Task: estimate the DFT (r2SCAN) result for NbN (niobium nitride) (space group Fm-3m) (in tension along [100], other stresses relaxed) (remark: in r2SCAN the structure is unstable, or nearly so, even before it's strained).
Answer: d(Nb–N) of the most stretched bond at tensile strain ε = 0% 2.206 Å, d(Nb–N) of the most stretched bond at tensile strain ε = 1% 2.228 Å, d(Nb–N) of the most stretched bond at tensile strain ε = 2.5% 2.261 Å, d(Nb–N) of the most stretched bond at tensile strain ε = 5% 2.316 Å, d(Nb–N) of the most stretched bond at tensile strain ε = 7.5% 2.371 Å and d(Nb–N) of the most stretched bond at tensile strain ε = 10% 2.426 Å